DFT results

HSE run on InAl5AsSb5 (P3m1), Pb substituting for Al (site 1 of 5), 1 in 20 (remark: doubtful) finished: cell spin magnetic moment = 0.000 μ_B, largest atomic spin magnetic moment = 0.000 μ_B
LDA run on (100) orthorhombic Hg5Se3Te2 surface (Imm2, no. 44), 8.9 Å thick film (remark: doubtful: the cells may differ in a second way, such as a distortion that only some of them made, so their differences needn't come from the stated change) finished: valence band maximum below the vacuum level = 5.3 eV
r²SCAN run on rhombohedral Sr4HgPb2 (R-3m, no. 166), Sc-on-Sr substitution (ScSr) (7-fold site), 1/16 substitution finished: a-axis lattice constant = 5.658 Å, unit cell dimension c = 27.86 Å, average of the 7 shortest interatomic distances from the doping site = 3.265 Å, ΔV/V (per-atom volumes) = -2.501 %
PBEsol+DMFT run on Hf2Co2Pt2ZnAl (P-4m2), neutral Co vacancy, 32-atom cell finished: largest long-lived d-shell local moment in the paramagnetic state = 0.929 μ_B, instantaneous d-shell moment (maximum over sites) = 1.567 μ_B